Computed values

SiS₂ (C2) | r2SCAN+rVV10 | formation energy: -0.68 eV atom⁻¹; vs measured: SiS2 (Ibam): formation enthalpy = -250.6 kJ/mol (298 K)
UNaI₆ (C2) | r2SCAN+U | formation energy: -1.02 eV atom⁻¹